Simulation summary

1. aqueous reaction of water with the SiBN model cluster B(OH)₂-NHSiH₃ that breaks the B–N bond, 3 additional explicit water molecules, pure water, associative mechanism: DLPNO-CCSD(T)/CBS//B3LYP-D4 plus ωB97M-V/SMD solvation (remark: this method missed its lab check; the change with temperature is unreliable) log10 k (Eyring, per bond, k in s⁻¹, 80 °C, pure water) -2.9, log10 k (Eyring, per bond, k in s⁻¹, 160 °C, pure water) -1.8